Within r²SCAN on r²SCAN+rVV10 geometries, an F atom (bonded to Cl) of intact adsorbed ClF3 on hydroxylated wurtzite ZnO(0001), with 5.6 bridging OH per nm² (coverage 0.92 per nm²) (remark: the slab has an unscreened polarization field; partly dissociated, with a bond stretched by over 18%; at best metastable, as a reacted form is lower; a bond of the surface opens; less sure, as electrons probably drifted into a level that the hole pulls down) is found to have a Bader atomic charge q(F) in the core-hole final state, hole charge counted of 0.08 e and an extra electrons in the adsorbate's Bader volumes with the core hole relative to the ground state (overestimate of charge transfer) of 0.51. Within r²SCAN on r²SCAN+rVV10 geometries, an F atom (bonded to C; one of 6 alike) of intact adsorbed hexafluoroacetylacetone (enol) on uncovered (110) face of tantalum (coverage 0.81 per nm²) is found to have a Bader effective charge of fluorine in the ground state of -0.67 e, a Bader atomic charge q(F) in the core-hole final state, hole charge counted of 0.04 e, an extra electrons in the adsorbate's Bader volumes with the core hole relative to the ground state (overestimate of charge transfer) of 0.45 and a max–min spread in initial-state F 1s chemical shifts among like atoms of 0.46 eV. F trapped at a vacancy of Mo in MoSi2 in I4/mmm (F next to 1 Si) was studied in r2SCAN, where its q_Bader(F) equals -0.94 e and its Bader atomic volume of fluorine equals 10.0 Å³. a single F atom inserted into amorphous Ta50N32O18 (in one cell, at the highest saddle of the easiest endless path, with nearby atoms Ta 2.00, Ta 2.12, Ta 2.19 Å away) was studied in r2SCAN (remark: a learned potential made the glass), where its Bader atomic charge q(F) equals -0.81 e, its approximate partial molar volume of fluorine (per atom) equals 10.4 Å³ and its Δr_max over all host atoms (found for Ta) equals 0.65 angstrom. Within r²SCAN on r²SCAN+rVV10 geometries, a surface F atom (bonded to Hf of the adsorbate; accepting an H bond from N; 0.8 Å above the adsorbate-free surface's top heavy atom) beside reacted HfCl4 (turned into Cl4FHf (with F from the slab, on F and Ga)) on GaN(10-10), with one F on each top Ga and one H on each top N (coverage 1.01 per nm²) (remark: other products may be lower) is found to have a Bader effective charge of fluorine in the ground state of -0.73 e and a Bader atomic charge q(F) in the core-hole final state, hole charge counted of 0.01 e. A surface F atom (bonded to H and Al; donating an H bond to Br; level with the adsorbate-free surface's top heavy atom) beside reacted HBr (split into Br (on Al) and H (on F)) on AlN(0001) slab with three F adatoms per four first-layer Al atoms (coverage 1.00 per nm²) was studied in r²SCAN on r²SCAN+rVV10 geometries (remark: the slab has an unscreened polarization field; other products may be lower), where its Bader effective charge of fluorine in the ground state equals -0.81 e and its Bader atomic charge q(F) in the core-hole final state, hole charge counted equals -0.04 e. Within r²SCAN on r²SCAN+rVV10 geometries, an F atom (in F5W; bonded to W; F-W 1.89 Å) of the adsorbed product of the step WF6 → WF5* + F* on bare Ir(111) (coverage 0.98 per nm²) (remark: the product may have lower forms; a charge-transfer final state, so the main line may lie higher) is found to have a Bader atomic charge q(F) in the core-hole final state, hole charge counted of 0.03 e and an extra electrons in the adsorbate's Bader volumes with the core hole relative to the ground state (overestimate of charge transfer) of 0.84. An F atom (bonded to Ti, and to Ti of the surface; one of 2 alike) of intact adsorbed TiF4 on TiSi2(001) (Strukturbericht C54, clean surface) (coverage 0.64 per nm²) was studied in r²SCAN on r²SCAN+rVV10 geometries (remark: the thin slab distorts; the surface is metastable, as it has a lower form), where its Bader effective charge of fluorine in the ground state equals -0.74 e, its Bader atomic charge q(F) in the core-hole final state, hole charge counted equals -0.04 e and its extra electrons in the adsorbate's Bader volumes with the core hole relative to the ground state (overestimate of charge transfer) equals 0.53.